Computed values

Formula; Space group; System; Method; Computed electronic band gap [eV]; observed
monoclinic ordered CdPbSe0.5S1.5; C2; lattice parameters set to Cd2Hg2SeS3 values; HISS; 1.3; -
orthorhombic SrRa2S3; Immm; -; hybrid DFT (HSE06); 3.2; -
cubic Mn3V; Pm-3m; -; WC; 0.0; -
orthorhombic tin disulfide (SnS2); Ibam; -; r2SCAN0; 4.0; SnS2 (hexagonal, P-3m1): band gap = 2.3 eV
K2SnSe3; P-1; -1.5% biaxial strain in the (001) plane; mBEEF; 2.3; -
tetragonal AuCuLu10; I4/mmm; uniaxial strain ε = +2.4% along [001]; r2SCAN+SOC; 0.0; -
monoclinic ordered Al0.4In0.2Ga0.4As; Cm; -1.2% (010) biaxial strain; DFT (PBEsol); 0.8; -
rhombohedral Ga3MgCa2; R-3m; lattice parameters set to Ca2MgAl3 values; DFT (PBEsol); 0.0; -